r2SCAN+rVV10+SOC predicts that Mo2S8TaV in No. 25 (shear strain of +4.5% between the [010] and [100] directions) has a near-Fermi-level density of states (DOS, window half-width ≈ 0.4 eV) of 0.464 states/eV per atom.
PBEsol gives MgRhRuTi in No. 216 an elastic stiffness constant C44 of 76.99 GPa, a ħω_p (directional average) of 5.441 eV, a bulk resistivity × MFP, directional mean of 8.767 10⁻¹⁶ Ω m², a Poisson's ratio (Hill) of 0.307, a speed of sound (longitudinal, polycrystalline) of 6.000 km/s and a polycrystalline shear wave velocity of 3.164 km/s.
r2SCAN predicts that As2CaMn2 in No. 164 (+3% biaxial (0001) strain at constant perpendicular cell length) (remark: not the ground state) has a net spin moment of 1.99 μB/atom.
PBEsol predicts that trigonal barium silicide (ε_biax = -0.75% in the (11-20) plane) has a resistivity ρ at 300 K of 26.4 micro-ohm cm.
Experiment gives La2SiO5 (P21/c) an optical gap of 4.94 eV (undoped, indirect-allowed Tauc plot, diffuse reflectance). HSE06 predicts that lanthanum monosilicate in No. 141 has a calculated E_g of 3.69 eV.
r2SCAN predicts that AuRh in No. 141 has a lowest zone-centre optic mode frequency (negative when imaginary) of 121.2 cm^-1.
PET-OMAD-S (machine-learned potential) predicts that Be3SeTe3Zn in No. 6 (ε_biax = -1% in the (100) plane) (remark: without LO-TO splitting) has a highest optical phonon frequency at Γ of 532 cm^-1.
PBEsol gives Si2Sn in No. 74 (external pressure of 1 GPa) a volume of 23.7 Å³/atom.